Simulation summary

Task: estimate the G0W0@r2SCAN, with the vacuum from r2SCAN result for a (110)-oriented surface of trilithium phosphide (Li3P) [Fm-3m].
Answer: G0W0 ionization potential 4.94 eV and G0W0 electron affinity 2.23 eV